DFT-r2SCAN predicts that Cr substituting for Si in MgCu2SiS4 in Pmn21 (1 in 4) has a net spin magnetisation per cell of 2 Bohr magnetons and a largest atomic spin magnetic moment of 2.396 Bohr magnetons.